Calculated properties

Formula  Space group  System  Theory  Remark  Result
surface reaction CH₃NH₂_ads → CH₃NH_ads + H_ads on single-crystal Cu(111)  -  -  RPBE//rev-vdW-DF2  not checked against measurements  ΔrE for separately adsorbed species 0.79 eV
MoCl₅* → MoCl₄* + Cl* on Mo(110) precovered with 10.7 NH/nm²  -  surface cell area 1.12 nm²  harmonic transition-state theory on optB88-vdW//rev-vdW-DF2  the same calculation in rev-vdW-DF2 missed its lab check on clean surfaces' barriers; the layer rearranges into a higher form than its reference, and a lower one may exist; an adsorbed state may be short-lived; the barrier may be too high, as the path starts above the reactants' lowest state; may be too fast, as any rise to the separated fragments isn't counted  log10 of the forward rate constant in s⁻¹ at 200 °C -2.0; log10 of the forward rate constant in s⁻¹ at 300 °C 0.5; log10 of the forward rate constant in s⁻¹ at 400 °C 2.2
hydroxylated monoclinic ZrO₂ (1̄11) surface with a bridging OH density of 4.5 nm⁻²  -  reaction O-H* + MoO2Cl2 → O-MoO2Cl* + HCl at a full inhibitor layer of acetylacetone (enol) (bound by Hacac + OH* → C5H7O2* + H2O; 3.0 per nm²), less one molecule per cell,, 1.33 nm² supercell  optB88-vdW//r²SCAN+rVV10  not checked against measurements; from a constrained structure, not a true saddle; the reference layer relaxed to a lower form  ETS relative to the separated reactants -1.64 eV; ΔETS = ETS(with inhibitor) − ETS(without inhibitor), best site on each surface 0.23 eV
excess nitrogen atom in a-Ti₃₇Al₂₇C₃₆  -  in one cell, at the highest saddle of the easiest endless path, with nearby atoms Al 1.81, Al 1.89, Ti 1.89 Å away, without zero-point energy  PBEsol on rescaled r²SCAN geometries  not checked against measurements; for H in metallic glasses such barriers are mostly above the measured ones; a learned potential made the glass  per-atom permeation barrier relative to gaseous N₂ -0.62 eV; energy barrier to diffusion E_diff 1.84 eV
Mg  I4/mmm  orientation-averaged, single crystal, diffuse surface scattering (p = 0)  r²SCAN + a Boltzmann size-effect model  in this method it relaxed into a higher symmetry; the lattice has imaginary phonons at 295 K in one or more functionals  thin-film resistivity at 295 K and 5 nm thickness 10.3 μΩ·cm; thin-film resistivity at 295 K and 10 nm thickness 7.07 μΩ·cm; thin-film resistivity at 295 K and 20 nm thickness 5.24 μΩ·cm; thin-film resistivity at 295 K and 50 nm thickness 4.04 μΩ·cm
SiH2 adsorbed on bare C54-TiSi2(001)  -  coverage 0.64 per nm², intact  RPBE  not checked against measurements; the thin slab distorts; the surface is metastable, as it has a lower form  adsorption energy (negative if bound) -3.02 eV
Σ11 (113)[1-10] symmetric tilt grain boundary in CsCl-type IrAl  -  -  LAK + Landauer transport  the same calculation in r2SCAN missed its lab check on pure metals' clean boundaries  specific resistance 11.3 fΩ m²; average electron reflection coefficient 76.1 %; ballistic Landauer conductance per unit area 0.06754 ×10¹⁵ S/m²
hydrogen transfer from CH₃CH₂CH₃* to the Sc/Si-terminated ScSi(010) surface (c < a < b axis convention) to give CH₃CH₂CH₂* and H*  -  -  RPBE//rev-vdW-DF2  the program warned about an electronic state; the reactant is unbound in this method, so this means little  reaction barrier measured from the adsorbed reactant 1.37 eV
substitutional Ag at the Mo site 5.0 Å below the Si-terminated (112) surface of tetragonal MoSi₂  -  -  BEEF-vdW on rescaled rev-vdW-DF2 geometries  the same calculation in rev-vdW-DF2 missed its lab check on pure metals  substitution energy of Ag for Mo relative to bulk Ag and bulk Mo 3.93 eV
AlCl₃ adsorbate on an a-Si₂N₂O slab (areal densities in nm⁻²: NH₂ = 1.7, OH = 3.4, NH = 3.4)  -  molecular adsorbate, areal density 0.85 nm⁻²  RPBE-D3//r²SCAN+rVV10  not checked against measurements; one small patch, and a learned potential made the glass; counts from the monomer, though the vapour can be largely dimers; the surface is metastable, as it has a lower form; a bond of the surface opens  adsorption energy (negative if bound) -2.08 eV
7 at.% F-doped silica glass (SiOF) modeled as Si₃₆F₈O₆₈  -  reaction Si-F + HF → Si-F + HF of one molecule with one Si-F bond, for a single site chosen for its low-energy product, bond length 1.59 Å, the Si under attack bound to 1 F and 3 O and the departing F to 1 Si  transition-state theory on r²SCAN+rVV10  not checked against measurements; the glass is a bond-switching model; may be several orders of magnitude too high; no tunnelling or back reaction  common logarithm of the rate constant in s⁻¹ at T = 25 °C, given a molecule neighboring the bond -14.2; log10 of the number of reactions per bond per second at 25 °C when equilibrated with the gas at 1 bar -14.3
reaction HCOOH(g) + e⁻ → HCO⁺(g) + OH(g) + 2e⁻  -  parent molecule: formic acid  B2GP-PLYP-D3(BJ)//ωB97X-D3(BJ)  this method's mean absolute error is over its lab check's limit  Eth (thermochemical, 0 K) 12.74 eV
clean Si₀.₂₅Ge₀.₇₅(001)-(2×1) at the in-plane lattice constant of Si (−3.0% strain)  -  reaction BH3(g) → BH2* + H* (dissociative adsorption) at the two atoms of one dimer (bare Si and bare Si), 2.36 nm² surface cell  r²SCAN+rVV10  one random arrangement of the alloy  transition-state interatomic distance of the B–Si bond made in the reaction 1.96 Å; transition-state interatomic distance of the H–Si bond made in the reaction 1.53 Å; TS bond length of the B–H bond that is cleaved 1.92 Å; lower bound on the imaginary vibrational wavenumber of the transition state 293 cm^-1
low-density SiO₂ glass  -  reaction Si-O + HF → Si-F + H-O of one molecule with one Si-O bond, product structure from scission of a representative 1.62 Å bond in a 125° Si–O–Si bridge, target Si originally bound to 4 O, departing O to 2 Si  r²SCAN+rVV10  the glass is a bond-switching model; the attacked bond doesn't fully break  Si–O distance (attacked atom to leaving atom) 1.83 Å; distance between the attacked Si and the F of the molecule 1.67 Å; F(molecule)–H(transferred) distance 2.46 Å; O···H distance (leaving atom to transferred atom) 1.01 Å
corundum (Al₂O₃)  -  substitutional arsenic impurity at the aluminum site, q = +2  r2SCAN  -  As self-force constant along the softest principal axis 37.0 eV/Å²; intermediate principal value of the onsite force-constant tensor Φii of the arsenic atom 40.2 eV/Å²; on-site IFC of As (stiffest axis) 40.2 eV/Å²
amorphous In-Ga-Zn-O (In:Ga:Zn = 2:1:2)  -  O atom (bonded to 1 In and 3 Zn; 3.35 Å from the defect) at an O vacancy holding two H (charge +2; as one H on metal and a hydroxyl; the missing O was bonded to 3 In and 1 Ga; nearest metals Ga at 1.8 Å, In at 2.3 Å, In at 2.5 Å, In at 2.5 Å and Ga at 3.6 Å)  r2SCAN  not checked against measurements; a learned potential made the glass; without the cell's charged background, about 0.2 eV higher per unit of positive charge; with the core hole its sign may differ  initial-state O 1s binding energy relative to the average for oxygen in the defect-free film 0.04 eV; initial-state oxygen 1s core-electron binding energy minus that of the same atom without the defect 0.27 eV